Calculated properties

Q: What does r2SCAN give for Be interstitial in a-Ru70Ta30 (seeded in the largest open-volume sites and relaxed, site-averaged) (remark: a learned potential made the glass)?
A: The local magnetic moment of Be in the relaxed position is 0 μB and the shortest interatomic distance from Be after relaxation is 2.23 angstrom.

Q: What does r2SCAN + Landauer transport give for Ni at the Σ5 (210)[001] symmetric tilt grain boundary in bcc Mo (sitting substitutionally on Mo positions, solute excess counted as 1.13 solute atoms per nm²) (remark: this method missed its lab check on pure metals' clean boundaries; may not be converged)?
A: The segregation-induced change in GB specific resistance is -0.038 fΩ m², the area-normalized resistance is 0.908 fΩ m², the mean reflection coefficient for electrons is 52.4 % and the conductance per area from the Landauer formula is 0.5769 ×10¹⁵ S/m².

Q: What does HSE06 give for the Mo_Ti defect in rutile titanium(IV) oxide (P42/mnm, #136) (spin-polarized, total moment 1 μB at charge state +1 and 2 μB at charge state 0) (remark: depends on the cell's size; the host also self-traps holes; such values missed their lab check)?
A: The PL band width W(0 K) for hole capture by the 0 state is 0.44 eV.

Q: What does HSE06 at r2SCAN's lattice give for the Li_Al-Si_Al complex in 2H-aluminium nitride (charge 0, C1 symmetry, local vibrational mode: the highest of 2, mainly a stretch of N-Si) (remark: may lie within the host's longitudinal optical band)?
A: The harmonic vibrational wavenumber is 927 cm⁻¹.

Q: What does r2SCAN give for a Zn atom (bonded to 4 O; 3.82 Å from the defect) at an O vacancy (charge 0; the missing O was bonded to 2 Ga and 1 Zn; nearest metals Zn at 1.4 Å, Ga at 1.7 Å, Ga at 3.0 Å, Ga at 3.1 Å and Ga at 3.4 Å) in amorphous Ga-Zn oxide (Ga:Zn = 1:1) (remark: such values missed their lab check; a learned potential made the glass)?
A: The ⁶⁷Zn C_Q is -28.4 MHz and the EFG asymmetry parameter η is 0.40.

Task: estimate the HSE06 result for Ge on La's site next to interstitial H in hexagonal La2O3 (P-3m1) (charge +1, spin 1/2, about Cs symmetry, nucleus: O with 1 Ge at 1.93 Å and 3 La at 2.53 to 2.58 Å, 1.93 Å from the atom with the most spin, mean of 2 alike) (remark: this charge is never the stable one).
Answer: smallest-magnitude principal value of the ¹⁷O hyperfine tensor -85.6 MHz, intermediate-magnitude principal value of the ¹⁷O hyperfine tensor -86.0 MHz, ¹⁷O A-tensor eigenvalue of largest magnitude -151 MHz and core-polarization contribution to the ¹⁷O isotropic hyperfine coupling constant 17.1 MHz

Q: What does r2SCAN give for a Zn atom (bonded to 4 O; 2.37 Å from the defect) (the higher in coupling of 2 such) at interstitial H (charge -1; as H on metal; nearest metals Zn at 1.6 Å, Zn at 2.4 Å, Zn at 2.4 Å, Zn at 2.7 Å and Zn at 3.2 Å) in non-crystalline In-Zn oxide of metal composition In:Zn = 1:3 (remark: such values missed their lab check; a learned potential made the glass; usually not the lowest form at this charge; includes a lasting rearrangement of the glass; the sign means little, as η is near 1)?
A: The ⁶⁷Zn C_Q is 23.5 MHz and the EFG asymmetry parameter η is 0.95.

Q: What does HSEsol give for the Al_Si-Mg_Si complex in beta-trisilicon tetranitride (charge-state-specific ground-state geometry) (remark: the supercell may bias an open shell's anisotropy; not checked against measurements)?
A: The lowest eigenvalue of the elastic dipole tensor in charge state 0 (positive for lattice expansion) is 8.6 eV, the intermediate principal elastic dipole component, charge 0 (sign convention: positive = expansive) is 12.8 eV and the maximum eigenvalue of the elastic dipole tensor P_ij for q = 0 (positive = expansive) is 28.9 eV.

Q: What does rev-vdW-DF2 with HSE06 band edges give for La on Bi's site in rhombohedral Bi2Te3 (R-3m) (with the pure elements as reservoirs) (remark: not checked against measurements)?
A: The formation energy ΔE_f with the Fermi level at the center of the bandgap is -2.89 eV and the energetically most favorable charge state, Fermi level halfway between VBM and CBM is 0.00 e.

Task: estimate the r2SCAN result for Ni_Ga substitutional defect at a 30° Shockley partial with As core in gallium monoarsenide (F-43m, #216) (Burgers vector 1/6⟨112⟩, line along ⟨110⟩, glide plane (111), core structure: glide set, with its core atoms paired along the line, one defect per 16.0 Å of line) (remark: this method missed its lab check in Si; includes the potential of a charged line, which depends on the cell).
Answer: dislocation binding energy for a Fermi level 0.1 eV above the valence band maximum, positive if attractive 0.50 eV and dislocation binding energy for a Fermi level 0.65 eV above the valence band maximum, positive if attractive 0.61 eV

Task: estimate the LAK on r2SCAN geometries result for a Ga atom (bonded to 4 O; 2.28 Å from the defect) at an O vacancy (charge +2; the missing O was bonded to 1 In, 2 Ga and 1 Zn; nearest metals Zn at 2.2 Å, Ga at 2.3 Å, Ga at 2.3 Å, In at 2.5 Å and Ga at 3.3 Å) in amorphous InGaZnO_x (In/Ga/Zn molar ratio 2/3/1) (remark: such values missed their lab check; a learned potential made the glass; includes a lasting rearrangement of the glass).
Answer: ⁷¹Ga quadrupolar coupling constant C_Q -16.7 MHz

Q: What does r2SCAN give for interstitial In near the interface of amorphous HfO2 on amorphous In3GaZn2O8 (5.3 Å into the amorphous HfO2 from interface 1, bonded to 6 O at charge +3, bonded to 1 Hf + 4 O at charge +1, Fermi level at the VBM of amorphous In3GaZn2O8, against tetragonal In) (remark: one site in one model; includes a wider rearrangement of the stack; the defect moves or rebonds away from this site; not converged with the cell's size; its depth differs with its charge; not checked against measurements)?
A: The E_f (q = +3) is -1.64 eV.

Task: estimate the rev-vdW-DF2 result for atomic Ru adlayer on Al/Ru-terminated RuAl(110) (A = 1.01 nm²) (remark: lies above a mixture of thinner and denser layers in rev-vdW-DF2; the program warned about an electronic state).
Answer: φ (coverage 5.9 nm⁻²) 4.75 eV, average net Bader charge on each adsorbate at 5.9 nm^-2 -0.29 e, φ (coverage 7.9 nm⁻²) 5.00 eV and average net Bader charge on each adsorbate at 7.9 nm^-2 -0.31 e

Q: What does RPBE give for scandium trialuminide (Pm-3m, #221) (L12 structure, uniaxial-strain loading normal to (100) (transverse strains zero))?
A: The Cauchy stress at 1.2% tensile strain is 2.07 GPa, the Cauchy stress at 3% tensile strain is 4.86 GPa, the Cauchy stress at 6% tensile strain is 8.64 GPa, the Cauchy stress at 9% tensile strain is 11.3 GPa and the Cauchy stress at 12% tensile strain is 12.7 GPa.

Q: What does optB88-vdW//rev-vdW-DF2 give for the fragmentation of surface-bound Ta(CH3)3Cl2 into Ta(CH3)2Cl2 and CH3 adsorbates on Al-terminated Al3Ta(110) after preadsorption of 17.2 × 10¹⁴ H atoms/cm² (A = 1.4 nm²) (remark: the same calculation in rev-vdW-DF2 missed its lab check on clean surfaces' barriers; the surface itself rearranges; the layer rearranges into a higher form than its reference, and a lower one may exist; the search may have missed a lower arrangement of the layer; may include a further rebuilding of the surface; only an estimate, as no saddle converged; DFT didn't follow the whole path; the clean surface's value is doubtful; it binds differently on the clean surface)?
A: The change in transition-state energy from the clean surface, with both energies relative to the gas is 0.50 eV.

Q: What does HSE06 give for the Bi_Si-V_Si complex in c-elemental silicon (charge-state-specific ground-state geometry) (remark: the spin is unsure)?
A: The relaxation volume at charge -1, Fermi level at the top of the valence band is -1.9 Å³, the relaxation volume ΔV_rel of the -1 charge state, Fermi energy at the conduction band edge is 1.0 Å³, the formation energy shift per percent of tensile biaxial (001) strain, q = -1, at E_F = E_V is 14 meV/%, the dE_f/dε for uniaxial stress ∥ [110] (ε > 0 in tension, q = -1, E_F = E_VBM, min. over orientations) is 2 meV/% and the maximum strain derivative of the defect formation energy over orientations, uniaxial tension along [110], charge state -1, Fermi level at the VBM is 12 meV/%.